First-principles data

1. single Pd adatom on uncoated RuAl(110): rev-vdW-DF2 nearest-neighbour distance to Al at the saddle point for the most facile hop 2.33 Å, saddle-point height over the outermost atom of the clean surface, lowest-energy hopping path 1.92 Å, Bader charge at the transition state for the most favourable hop -0.58 e, abs(ms) of the adatom from Hirshfeld partitioning, saddle point of the lowest-barrier hop 0.00 μB
2. lone Zr ad-atom on Al(111): r2SCAN+rVV10 shortest distance to an Al atom at the most stable adsorption site 2.47 Å, adsorption height at the most stable site, measured from the clean surface's topmost atom 1.74 Å, magnitude of the Hirshfeld atomic spin population N↑ − N↓ of the adatom at the minimum-energy site 0.00 μB